Computed values

Task: estimate the r²SCAN result for an In atom (bonded to 5 O; 3.04 Å from the defect) at an O vacancy (charge 0; the missing O was bonded to 3 In; nearest metals In at 1.9 Å, In at 2.0 Å, In at 3.0 Å, Zn at 3.3 Å and In at 3.6 Å) in low-density a-InGaZnO4 (ρ = 4.75 g/cm³) (remark: such values missed their lab check, which had only other elements; a learned potential made the glass).
Answer: ¹¹⁵In nuclear quadrupole coupling constant (C_Q) 407 MHz and electric field gradient asymmetry parameter 0.20